With DFT-HSE06, we obtain for Zr substituting for Al (Zr_Al) in sapphire (aluminum oxide) (net charge -1, spin quantum number 1, approx. C3 local symmetry) an integrated spin density summed over all Al sites of 0.11 electrons, an integrated spin density summed over all O sites of 0.57 electrons and an integrated spin density summed over all Zr sites of 1.32 electrons.